Computed values

Formula & Space group & Case & Functional & Remark & Result & observed \\
\hline
cubic silver tetracyanoborate & P-43m & - & r²SCAN+rVV10 & - & theoretical max. energy gap near EF 4.571 eV; theoretical HOMO-LUMO energy gap ΔEHL 4.571 eV & - \\
Sr2RuGa6 & P-3 & Hg substituting for Ga, 1 in 18 & r²SCAN+SOC & doubtful: it includes the strain energy of another functional's geometry & substitution energy E_sub 0.22 eV & - \\
trigonal Ti3S5Te & P3m1 & P-for-Te substitution (PTe), 1/4 substitution & r²SCAN+D3(BJ) & - & electronic density of states near the Fermi level (within about 0.4 eV) 0.267 states/eV per atom & - \\
TlHCl2 & P21/m & - & HISS+SOC & - & theoretical band gap Eg 4.43 eV & - \\
tetragonal Na3GaI4 & I4/mmm & Sn-for-Ga substitution (SnGa), 1/4 substitution & DFT (LDA) & doubtful: it includes the strain energy of another functional's geometry & substitution energy E_sub 1.36 eV & - \\
LiCaBi & Pnma & (100) surface, 11.5 Å film & DFT (PBEsol) & - & mean NN distance 2.881 Å; slab thickness between the outermost nuclei 13.20 Å; shortest interatomic distance 2.673 Å & - \\
orthorhombic Au6CuAl2 & Fmmm & (010) facet, 11.2 Å thick film & EAM (force field) & - & E_surf 1.20 J m-2 & - \\
orthorhombic BaCd2 & Imma & (110) facet, 8.8 Å thick film & r²SCAN+rVV10+SOC & - & work function 2.86 eV & - \\
hexagonal TaFeGe & P-62m & (10-10) facet, 16.1 Å thick film & DFT (PBEsol) & - & electronic density of states near the Fermi level (within about 0.2 eV) 0.705 states/eV per atom; DOS spin polarization near EF -12.34 %; largest atomic spin magnetic moment 2.360 μ_B & - \\
tetragonal MnAg3Se4 & I-42m & - & DFT (r2SCAN) & - & theoretical band gap Eg 0.00 eV & - \\
tetragonal YC2 & I4/mmm & (001) surface, 9.2 Å film & DFT (r2SCAN) & - & E_surf 1.17 J m-2 & - \\
rhombohedral Ca2Mg2Cu & R-3m & (11-20) facet, 5.2 Å thick film & DFT (r2SCAN) & - & mean NN distance 2.758 Å; slab thickness between the outermost nuclei 3.040 Å; shortest interatomic distance 2.676 Å & - \\
orthorhombic barium vanadium sulfide & - & (010) facet, 5.7 Å thick film & DFT (r2SCAN) & doubtful: this method may have relaxed the cell to another structure than the given one & E_surf 0.36 J m-2 & - \\
tetragonal CoPdSi & P4/nmm & neutral Pd vacancy defect (VPd), 24-atom cell, μi = μi(pure element) & r²SCAN+rVV10 & - & energy of formation 2.25 eV & - \\
monoclinic TiSnS4 & P21/c & (001) facet, 9.1 Å thick film & N12 & - & electron affinity χ 4.89 eV & - \\
tetragonal Ti2MoP2 & P4/mbm & - & DFT (r2SCAN) & - & theoretical band gap Eg 0.00 eV & - \\
hexagonal MnPdP & P-62m & - & DFT (PBEsol) & - & lattice parameter along the a axis 5.995 Å; c 3.635 Å & - \\
tetragonal Co5NiIn2 & I4/mmm & - & hybrid DFT (HSE06) & - & theoretical band gap Eg 0.00 eV & - \\
Ga2Si2O7 & C2/m & - & DFT (PBEsol) & - & CBM effective mass 0.37 m_0 & - \\
Y2CI2 & - & Hf-for-Y substitution (HfY) in a sheet, 1/14 substitution & DFT (PBEsol) & doubtful & work function 4.45 eV & - \\
Li8O2BrCl3 & Amm2 & - & CAM-B3LYP & doubtful: it includes the strain energy of another functional's geometry & mixing energy relative to Li4OBr2 and Li4OCl2 in the I4/mmm structure 4.269 meV per atom & - \\
Pt3Au2Cu2 & P-1 & - & DFT (r2SCAN) & - & ρ 17.59 g/cm3; mean NN distance 2.659 Å; average distance between Au and its 12 nearest neighbours 2.795 Å & - \\
Nb2AlC MAX phase & P63/mmc & Pt-for-Nb substitution (PtNb), 1/16 substitution & hybrid DFT (HSE06) & - & electronic density of states near the Fermi level (within about 0.4 eV) 0.291 states/eV per atom & - \\
orthorhombic Nb2Pd2Pt & Cmcm & - & MS-B86bl & - & electronic density of states near the Fermi level (within about 0.4 eV) 0.707 states/eV per atom & - \\
6H-zinc sulphide & - & As-for-Zn substitution (AsZn) (site 2 of 3), 1/24 substitution & SevenNet-0 (machine-learned potential) & - & substitution energy E_sub 2.80 eV & - \\
Ca3MgO4 & Pmmm & N substituting for O (site 2 of 3), 1 in 16 & DFT (r2SCAN) & - & theoretical max. energy gap near EF 2.386 eV; theoretical HOMO-LUMO energy gap ΔEHL 1.151 eV & - \\
tetragonal CdZrBi & P4/nmm & - & DFT (PBEsol) & - & cell volume per atom 24.2 Å³/atom & - \\
NbSi4C5 & R3m & neutral C vacancy (site 4 of 5), 40-atom cell & DFT (r2SCAN) & - & mean outward NN displacement Δr around the defect -0.004 Å; maximum change in position of a host atom 0.244 Å & - \\
thortveitite-type indium germanate & - & Co-for-Ge substitution (CoGe), 1/8 substitution & hybrid DFT (HSE06) & - & theoretical max. energy gap near EF 3.086 eV; theoretical HOMO-LUMO energy gap ΔEHL 3.086 eV; net magnetic moment of the simulation cell (spin only) 5 μ_B; largest atomic spin magnetic moment 3.222 μ_B & undoped In2Ge2O7 (C2/m): band gap = 4.43 eV \\
rhombohedral KO3Br & R3m & (11-20) facet, 5.9 Å thick film & DFT (r2SCAN) & - & mean NN distance 1.880 Å; slab thickness between the outermost nuclei 4.920 Å; shortest interatomic distance 1.662 Å & - \\
cubic AuInSb & F-43m & (110) facet, 9.4 Å thick film & PET-OMat-S (machine-learned potential) & - & E_surf 0.30 J m-2 & - \\
hexagonal BaPd3Ga2 & P6/mmm & neutral Ga vacancy defect (VGa), 36-atom cell, μi = μi(pure element) & rev-vdW-DF2 & doubtful: it includes the strain energy of another functional's geometry & energy of formation 1.64 eV & - \\